First-principles data

1. SnSr4P(101) (space group P4/mmm), 4.4 Å film: r2SCAN DOS near E_F (about ±0.2 eV) 0.626 states/eV per atom
2. Sc2PtPd (space group Fm-3m): r2SCAN+SOC DOS near E_F (about ±0.2 eV) 0.574 states/eV per atom, avg. Fermi velocity v_F 5.774 10⁵ m/s
3. La2MgCa(110) (space group P4mm), 13.0 Å film: LDA DOS near E_F (about ±0.2 eV) 1.243 states/eV per atom
4. Pt4Zn3Ga (space group I4/mmm): BEEF-vdW DOS near E_F (about ±0.2 eV) 0.206 states/eV per atom
5. CuAg2Mg(100) (space group I4/mmm), 4.0 Å film: r2SCAN (remark: doubtful) DOS near E_F (about ±0.2 eV) 0.430 states/eV per atom
6. PdCo4Hf5(110) (space group P4/mmm), 8.8 Å film: r2SCAN DOS near E_F (about ±0.2 eV) 0.658 states/eV per atom, spin polarization near E_F 7.02 %, largest local magnetic moment (spin contribution) 1.526 Bohr magnetons
7. Ru2MoNb3, (010)-oriented film, about 13 Å thick ({110} on the underlying cubic axes), with Ir for the outermost Ru: r2SCAN DOS near E_F (about ±0.2 eV) 0.539 states/eV per atom
8. VTa4Ge3(101) (space group I4/mcm), 11.1 Å film: PBEsol DOS near E_F (about ±0.2 eV) 0.554 states/eV per atom
9. Hf2Ni2Ga (space group P4/mbm): HSE06 DOS near E_F (about ±0.2 eV) 0.455 states/eV per atom
10. Co2Mn3(001) (space group C2/c), 11.7 Å film: LDA (remark: doubtful) DOS near E_F (about ±0.2 eV) 1.403 states/eV per atom, spin polarization near E_F -1.63 %, largest local magnetic moment (spin contribution) 3.189 Bohr magnetons
11. Au3Ba2(10-11) (space group R-3m), 12.2 Å film: PBEsol+D3 DOS near E_F (about ±0.2 eV) 0.584 states/eV per atom
12. Ca2Sr5(001) (space group C2/c), 10.6 Å film: PBEsol (remark: doubtful) DOS near E_F (about ±0.2 eV) 1.491 states/eV per atom